First-principles data

compound	case	method	remark	activation energy offset from zirconium self-diffusion by vacancy hopping (migration energy difference minus vacancy binding energy) [eV]
V on Zr's site in amorphous Ru50Zr50	mean over sites	RPBE on r2SCAN geometries	the same calculation in r2SCAN missed its lab check; a learned potential made the glass; only 1 site gave a value; sites were chosen for an easy hop of the host's atom	0.34
Pt substituted at the Zr position in non-crystalline Ni50Zr50	mean over sites	RPBE on r2SCAN geometries	the same calculation in r2SCAN missed its lab check; a learned potential made the glass; only 1 site gave a value; sites were chosen for an easy hop of the host's atom	0.71